Calculated properties

Task: estimate the r2SCAN result for Al5 As4 N1 [Imm2, orthorhombic] (constrained to the Ga5NAs4 lattice) (remark: without LO-TO splitting).
Answer: top optical phonon 652 cm-1

Q: What does PBEsol give for C2 Si1 Ti1 [Cm, monoclinic] (remark: without LO-TO splitting)?
A: The top optical phonon is 768 cm-1.

Task: estimate the LDA result for Al5 Mn1 [P-62m, hexagonal] ((0001) in-plane biaxial strain of +1.5%, no out-of-plane cell relaxation) (remark: without LO-TO splitting).
Answer: top optical phonon 412 cm-1

Task: estimate the HSE06 result for Ge1 Ti1 Zr1 [I4/mmm, tetragonal] (remark: without LO-TO splitting).
Answer: top optical phonon 325 cm-1